* Ni<sub>3</sub>Si (Pm-3m, No. 221), 0.2 at.% excess Ni: RPBE + dilute-defect thermodynamics (remark: the same calculation in r2SCAN missed its lab check on diffusion in compounds; uses lower magnetic states in which it wasn't relaxed) effective activation energy for diffusion via the Si interstitial at 300 °C (formation + migration) 4.63 eV